Calculated properties

Formula  Symmetry  Case  Theory  D(E) averaged from about 0.4 eV below to about 0.4 eV above EF [states/eV per atom]  Spin polarization around the Fermi energy [%]  Largest on-site spin moment [μB]  Strain energy [meV per atom]  Shear stress τ [GPa]
Fe₂CoNi  No. 25  strained +2.4% in shear between [001] and [010]  DFT-PBEsol  1.132  -23.19  2.465  0.635  0.760